TaAlF6 in Fm-3m by PBEsol -> ΔHf -2.7 eV per atom
monoclinic Ba4Zn2SbAsBi2 in Cm, in the Sr4Zn2SbAsBi2 lattice by PET-OMAD-S (machine-learned potential) (remark: without LO-TO splitting) -> maximum zone-center phonon frequency (no LO-TO splitting) 206 1/cm
Ca3Zn3BiSb2H3 in R3 by r2SCAN -> lowest ω_opt(Γ) (< 0 if imaginary) 57.97 1/cm, relative permittivity εr (electronic contribution, averaged over directions) 11.13, long-wavelength index of refraction (isotropic average) 3.336
LiLa2RuO6 in P21/c by BLYP (remark: not the ground state; doubtful: it includes the strain energy of another functional's geometry) -> ΔHf -2.6 eV per atom
rhombohedral InAlPAs in R3m by PET-OMAD-S (machine-learned potential) -> ΔHf -0.3 eV per atom
orthorhombic Ti3MoSi2 (titanium molybdenum silicide) in Cmmm by r2SCAN+SOC -> computed bandgap 0.0 eV
hexagonal Rb2AuCuTe2 (rubidium gold copper telluride) in P-6m2 by HSE06 (remark: doubtful: it includes the strain energy of another functional's geometry) -> ΔHf -0.7 eV per atom
monoclinic Fe4Ga4SiGe in C2/m by PBEsol (remark: not the ground state) -> density of states within about 0.4 eV of the Fermi energy 0.923 states/eV per atom, spin polarization around the Fermi energy -46.77 %, Hill shear modulus 65.38 GPa, Hill-averaged Young's modulus 166.2 GPa, highest Γ-point phonon frequency of the simulation cell 376.6 1/cm, highest spin moment of any atom 1.248 μ_B